Calculated properties

ordered InSb0.5As0.5 (space group P3m1), superlattice, 1/1 stacking; SevenNet-0 (machine-learned potential); volume per atom: 33.0 Å3/atom